DFT results

Crystal; Symmetry; Functional; Remark; ΔE_mix vs. P63mc CaAlAsO and P63mc CaGaAsO [meV/atom]
Ca2AlGaAs2O2; #8; HISS; doubtful: it includes the strain energy of another functional's geometry; 1.002